With MS0, we obtain for a gold-on-germanium substitution (4-fold site) in titanite-type CaGe<sub>2</sub>O<sub>5</sub> in C2/c, #15 (substituted fraction x = 1/8) (remark: doubtful) a theoretical widest gap near the Fermi level of 0.779 eV.
Calculations on Ga<sub>2</sub>BiSbO<sub>8</sub> in Cmmm, #65 with hybrid DFT (HSE06) (remark: doubtful) yield a theoretical widest gap near the Fermi level of 1.645 eV.
Calculations on a selenium-on-sulfur substitution (4-fold site) in Pb<sub>2</sub>CdS<sub>3</sub> (lead cadmium sulfide) in Imm2, #44 (substituted fraction x = 1/15) with hybrid DFT (HSE06) yield a theoretical widest gap near the Fermi level of 1.146 eV and a theoretical gap between filled and empty levels of 1.146 eV.
With r2SCAN+rVV10, we obtain for InGaSe<sub>3</sub> (indium gallium selenide) in C2/m, #12 a theoretical widest gap near the Fermi level of 1.002 eV and a theoretical gap between filled and empty levels of 1.002 eV.
With evGW0@r2SCAN, we obtain for Ga3P2As in R3 a theoretical widest gap near the Fermi level of 1.945 eV and a theoretical gap between filled and empty levels of 1.945 eV.
Calculations on a phosphorus-on-selenium substitution (site 4 of 4) in Cd<sub>2</sub>SeTe in Cm, #8 (substituted fraction x = 1/8) with hybrid DFT (HSE06) yield a theoretical widest gap near the Fermi level of 1.272 eV and a theoretical gap between filled and empty levels of 0.000 eV.
With HISS, we obtain for neutral fluorine in an interstitial position in NaInGe<sub>2</sub>O<sub>6</sub> in C2/c, #15 (simulation box of 40 atoms) a theoretical widest gap near the Fermi level of 4.287 eV, a theoretical gap between filled and empty levels of 4.287 eV, a net spin moment of the cell of 1 μB and a largest spin moment on one atom of 0.802 μB.
With HSE06+SOC, we obtain for a carbon-on-oxygen substitution in α-cristobalite silicon dioxide in P4<sub>1</sub>2<sub>1</sub>2, #92 (dopant: C, 12.5%) a theoretical widest gap near the Fermi level of 3.794 eV, a theoretical gap between filled and empty levels of 3.794 eV, a net spin moment of the cell of 2 μB, a largest spin moment on one atom of 0.858 μB and a largest orbital moment on one atom, in size of 0.000 μB. Measurements on undoped SiO2 (amorphous, fused silica) find a band gap of 9.0 eV (298 K).